| formula | method | remark | result |
|---|---|---|---|
| (SiO$_{2}$)$_{0.51}$(MgO)$_{0.49}$ glass | r²SCAN+rVV10 | a learned potential made the glass | mass density 2.77 g/cc |
| Ge$_{20}$Si$_{20}$Te$_{60}$ glass (at.%) | r²SCAN+rVV10 | a learned potential made the glass | mass density 4.744 g/cc; Young's modulus E 20.455 GPa; average coordination number Z 2.777; avg. bond length 2.587 Å; energy of formation 0.037 eV/atom |
| (HfO$_{2}$)$_{0.74}$(SrO)$_{0.26}$ glass | r²SCAN+rVV10 | a learned potential made the glass | mass density 8.08 g/cc |
| amorphous Sn8Se81S11 | r²SCAN+rVV10 | a learned potential made the glass | mass density 4.157 g/cc; Young's modulus E 12.693 GPa; average coordination number Z 2.173; avg. bond length 2.396 Å; energy of formation 0.012 eV/atom |
| Ge$_{38}$Sb$_{27}$Se$_{35}$ glass | r²SCAN+rVV10 | a learned potential made the glass | mass density 5.239 g/cc; Young's modulus E 33.619 GPa; average coordination number Z 3.100; avg. bond length 2.586 Å; energy of formation -0.029 eV/atom |
| Sb$_{41}$Te$_{32}$Se$_{27}$ glass | r²SCAN+rVV10 | a learned potential made the glass | mass density 5.644 g/cc; Young's modulus E 19.900 GPa; average coordination number Z 2.620; avg. bond length 2.793 Å; energy of formation -0.093 eV/atom |
| Ga$_{29}$Se$_{55}$S$_{16}$ glass | r²SCAN+rVV10 | a learned potential made the glass | mass density 4.265 g/cc; Young's modulus E 25.414 GPa; average coordination number Z 2.823; avg. bond length 2.381 Å; energy of formation -0.409 eV/atom |
| Sb$_{44}$Te$_{56}$ glass | r²SCAN+rVV10 | a learned potential made the glass | mass density 5.90 g/cc |